{"formula": "Sb2STeSe", "sg": "P2/m", "xc": "PET-MAD-S 1.6+D3(BJ) (machine-learned potential)", "E_f [eV atom⁻¹]": -0.26}